r²SCAN predicts that the Sn_Hf defect in zircon-type hafnium silicate (charge 0, atom: Si with 4 O at 1.62 to 1.63 Å, 3.6 Å from the defect) has a Bader charge of Si (ground state) of 3.19 e and a change in the Bader charge of Si (from the perfect crystal) of 0.00 e.

scalar-relativistic r2SCAN gives the magnesium–indium neutral-atom pair in isolation (lowest electronic state found, the interaction energy over the bare nuclei's repulsion) (remark: not checked against measurements) a screening function (0.2 Å apart) of 0.249, a screening function (0.25 Å apart) of 0.192, a screening function (0.3 Å apart) of 0.152, a screening function (0.35 Å apart) of 0.124, a screening function (0.4 Å apart) of 0.101 and a screening function (0.45 Å apart) of 0.0816.

r2SCAN-D4/SMD//B3LYP-D4 with no outer waters predicts that the reaction of [Zn(H₂O)₆]²⁺ with C₂H₃O₃⁻ in water to give [Zn(C₂H₃O₃)(H₂O)₄]⁺ and 2 H₂O (ligand, in any protonation state: glycolate) (remark: the same calculation in ωB97M-V/SMD missed its lab check; the method's mean absolute error on like measurements is 8.8 log units) has a log10 of the binding constant at 25 °C of 5.3.

r2SCAN ΔSCF on r2SCAN+rVV10 geometries predicts that a Cl atom (bonded to 3 W of the surface) of reacted MoO2Cl2 (split into ClMoO2 (on W) and Cl (on W)) on clean W(110) surface (coverage 0.88 per nm²) (remark: not checked against measurements; other products may be lower) has a core-level Cl 2p3/2 binding-energy shift (relative to Cl bonded to Mo in gaseous MoO2Cl2, after adding the adsorbate-free surface's work function) of -2.08 eV, an initial-state part of the Cl 2p3/2 shift (relative to Cl bonded to Mo in gaseous MoO2Cl2, after adding the adsorbate-free surface's work function) of 0.84 eV and a final-state (screening) part of the Cl 2p3/2 shift (relative to Cl bonded to Mo in gaseous MoO2Cl2, after adding the adsorbate-free surface's work function) of -2.92 eV.

GGA-PBEsol gives a single Cu adatom on the Cu_0.75Pt_0.25 surface alloy on Cu(100) (alloyed in the top layer only) (remark: the same calculation in r2SCAN+rVV10 missed its lab check on metal adatoms; the added element's arrangement is assumed) an adsorption energy from the free atom (negative if bound) of -3.470 eV.

B3LYP-D4/C-PCM with 12 explicit outer waters predicts that [Hf(C₂H₄NO₂)₂(OH)₂(H₂O)] (solvent: water) (pentagonal bipyramidal, singlet, ligand bound by 2 amine N and 2 carboxyl O; ligand, in any protonation state: glycinate) has a mean bond length from Hf to the ligand's carboxyl O of 2.179 Å, a mean bond length from Hf to the ligand's amine N of 2.361 Å, a mean bond length from Hf to hydroxide of 2.069 Å, a mean bond length from Hf to water of 2.228 Å, a number of hydrogen bonds donated to the outer waters of 7 and a number of hydrogen bonds accepted from the outer waters of 7.

r²SCAN gives tetragonal CaRh₂Ge₂ (No. 139) a lattice constant a of 4.142 Å and a lattice constant c of 10.409 Å.

ωB97X-D3(BJ) gives the transition state for gas-phase ligand exchange between Si(CH₃)₄ and Si₂H₆ to give SiH(CH₃)₃ and CH₃SiH₂SiH₃ (singlet path) a Si-C distance (forming bond) of 2.12 Å and a Si-C Mayer bond order (forming bond) of 0.62.

ωB97M-V//ωB97X-D3(BJ) predicts that the gas-phase dissociation SnMe3(tBu)⁺ → SnMe3⁺ + tBu (remark: not checked against measurements) has a dissociation energy at 0 K of 1.32 eV.

RPBE-D3//r2SCAN+rVV10 predicts that adsorption structure of OH on bare, non-hydroxylated m-HfO₂(001) (coverage 0.95 per nm², intact) (remark: not checked against measurements; the surface is metastable, as it has a lower form; a bond of the surface opens) has an adsorption energy (negative if bound) of -2.28 eV.

rev-vdW-DF2 predicts that the reaction CH3CH2CH3* → CH3CH2CH2* + H* on Ir(211) (remark: not checked against measurements) has a reaction energy (each species adsorbed separately) of -0.77 eV.

HSE06 on r2SCAN geometries gives an O atom (bonded to 4 In at 2.12 to 2.47 Å) in amorphous-phase In₂O₃ (defect-free, quenched sample 2) (remark: such values missed their lab check; a learned potential made the glass) a quadrupole coupling C_Q of ¹⁷O of 3.16 MHz.

ωB97M-V/C-PCM//B3LYP-D4 gives aqueous-phase scission of the silicon–oxygen bond in Si(OSiH₃)(OH)₂-OSiH₃ (a molecular model for SiO₂) by HCl (3 further explicit waters, etchant at 1 mol/L, its parts already together, an alternative to the lowest path found, direct path with no adduct) (remark: this method missed its lab check) a Gibbs energy barrier at 25 °C (largest rise from the reactants or any minimum reached first) of 88.4 kJ/mol.

r²SCAN predicts that oxygen vacancy with 2 incorporated hydrogen atoms near the interface of amorphous Al₂O₃ on amorphous InGaZnO₄ (0.4 Å into the amorphous Al2O3 from interface 2) (remark: one site in one model; includes a wider rearrangement of the stack; an unsure charge correction; a lower structure may be missing; the passivant doesn't stay bonded at the defect; not checked against measurements) has a passivation reaction energy (negative if exothermic) exchanging atoms with H2 molecules (Fermi level at mid-gap of amorphous InGaZnO4) of -2.73 eV.

PBE0-D3(BJ)//ωB97X-D3(BJ) predicts that the gas-phase ion-pair formation e⁻ + Al(MeCp) → Al⁺ + MeCp⁻ + e⁻ (remark: not checked against measurements) has a thermochemical threshold energy at 0 K of 8.41 eV.

ωB97X-D3(BJ) predicts that gaseous Rh(CO) (name: carbonylrhodium) has a zero-point energy of 0.202 eV.